Calculated properties

Task: estimate the r2SCAN+SOC result for a neutral Nb vacancy (site 2 of 3) in Ta2Nb3C2N3 (P3m1) (40-atom cell, from the pure elements).
Answer: defect formation energy 4.0 eV

Q: What does EV93 give for the V(Ti)⁰ defect in TiNb2Ru4Al (R-3m) (32-atom supercell)?
A: The average DOS within approximately ±0.4 eV of the Fermi level is 0.230 states/eV per atom.

Task: estimate the HSE03 result for the Al(In) defect in D019 Ni3In (1 of 6 replaced) (remark: doubtful).
Answer: net magnetic moment of the simulation cell (spin only) 10.39 μB

Task: estimate the HISS result for Sc3FeC4 (Immm).
Answer: net magnetic moment μ 0.3 μ_B/atom

Q: What does r²SCAN give for a neutral Pt-on-Ta antisite (8-fold site) in Ta8Pt (I4/mmm) (27-atom cell)?
A: The average DOS within approximately ±0.4 eV of the Fermi level is 0.802 states/eV per atom.

Q: What does GGA-PBEsol give for the Au(Cu) defect (site 2 of 2) in Ag5Cu3 (Pmm2) (1 of 12 replaced)?
A: The lattice constant a is 2.809 angstrom, the b is 5.647 angstrom, the lattice constant c is 7.525 angstrom, the mean distance between the dopant and its 12 nearest neighbours is 2.752 angstrom and the per-atom volume change ΔV/V_0 is 1.377 %.

Q: What does DFT-LDA give for the Se(Te) defect (8-fold site) in Y7Co2Te2 (Imm2) (1 of 6 replaced)?
A: The average DOS within approximately ±0.4 eV of the Fermi level is 0.928 states/eV per atom.

Q: What does HSE12 give for the P(O) defect (site 1 of 3) in Mg3V2O8 (Cmce) (1 of 16 replaced) (remark: doubtful: the step to a band edge, which was taken from another method's bands, may not hold here)?
A: The calculated HOMO-LUMO gap is 0.087 eV.

Task: estimate the r²SCAN result for the (110) surface of RhZn (Pm-3m) (10.5 Å film).
Answer: average nearest-neighbor distance 2.564 angstrom, extent of the slab's atomic coordinates along the surface normal 8.527 angstrom and minimum nearest-neighbour distance 2.536 angstrom

Q: What does PET-OMat-S (machine-learned potential) give for Sr6TiMnSn2O14 (Amm2)?
A: The maximum phonon frequency at Γ (simulation cell) is 834.0 cm^-1.

Task: estimate the HSE result for the (11-20) surface plane of CaMg6Y2 (P6/mmm) (13.5 Å thick layer).
Answer: calculated band gap E_g 0.0 eV

Task: estimate the HISS result for the (010) surface plane of LiLa2NbO6 (P21/c) (8.6 Å thick layer).
Answer: calculated minimum direct band gap 5.528 eV

Q: What does PBEsol+DMFT give for the P(C) defect (next to 1 Cr and 5 Ti) in CrTi3C2N2 (P4mm) (1 of 8 replaced)?
A: The largest long-lived d-shell local moment in the paramagnetic state is 2.402 μB and the largest instantaneous d-shell magnetic moment is 2.810 μB.

Q: What does rVV10 give for a 2D sheet of TaTe4I (P-1) (2L)?
A: The conduction band minimum below the vacuum level is 4.7 eV.

Task: estimate the optB88-vdW result for the (11-20) surface plane of PdAg (P-6m2) (7.0 Å thick layer).
Answer: work function Φ 4.7 eV

Q: What does sX-LDA give for the Se(i)⁰ defect in ordered Hf0.75Ti0.25Se2 (R-3m) (24-atom supercell) (remark: doubtful: the cell, or its vacuum, may be too small for this result)?
A: The calculated largest E_g near the Fermi energy is 0.375 eV and the calculated HOMO-LUMO gap is 0.375 eV.

Task: estimate the r²SCAN result for Nb substituting for V in alpha-Cu3V2O8 (P-1) (1 in 4).
Answer: net magnetic moment of the simulation cell (spin only) 6 μB and largest on-site spin moment 0.698 μB

Q: What does GGA-PBEsol give for the (100) surface of Ti6RuFe (I4/mmm) (10.6 Å film)?
A: The work function Φ is 4.2 eV.

Task: estimate the r2SCANh result for the Na(Ba) defect in BaMgTe2O7 (Ama2) (1 of 4 replaced).
Answer: calculated largest E_g near the Fermi energy 3.056 eV, calculated HOMO-LUMO gap 0.315 eV, net magnetic moment of the simulation cell (spin only) 1 μB and largest on-site spin moment 0.272 μB

Q: What does r²SCAN give for the Si(As) defect in InAl2As2Sb (I-4m2) (1 of 10 replaced)?
A: The lattice constant a is 4.224 angstrom, the lattice constant c is 18.00 angstrom, the mean distance between the dopant and its 4 nearest neighbours is 2.513 angstrom and the per-atom volume change ΔV/V_0 is -0.053 %.

Q: What does HSEsol give for a (11-20) slab of SrHgO2 (≈12 Å thick, Hg → Cd substitution at the outermost Hg sites)?
A: The ionization potential (IP) is 5.4 eV.

Task: estimate the r²SCAN result for the Zr(Pt) defect in L12 TiPt3 (Pm-3m) (8.33% Zr doping).
Answer: lattice constant a 3.958 angstrom, mean distance between the dopant and its 12 nearest neighbours 2.836 angstrom and per-atom volume change ΔV/V_0 2.907 %

Q: What does rVV10 give for a 2D sheet of In2Ga6Se7S (Cm) (number of layers: 1)?
A: The calculated band gap E_g is 1.4 eV.

Q: What does OFR2 give for Li3Ag3Au5 (Cm) (remark: doubtful: it includes the strain energy of another functional's geometry)?
A: The enthalpy of mixing ΔH_mix from the C2/m end members Li3Au8 and Li3Ag8 is -36.34 meV atom⁻¹.